PBEsol gives tetragonal VPbO₃ ((110) plane strained biaxially by +1.6%, remaining dimensions unchanged) a mean density of states in a window of roughly ±0.2 eV centred on EF of 0.326 states/eV per atom, a spin polarisation of the electronic states near the Fermi level of 99.98 %, a maximum site-projected spin moment of 0.966 μB, a total energy per atom referenced to zero strain of 2.554 meV/atom and a mean in-plane stress σ∥ (positive = tensile) of 2.538 GPa.
WC predicts that antiperovskite TlSc₃C has a heat of formation of -0.7 eV atom⁻¹.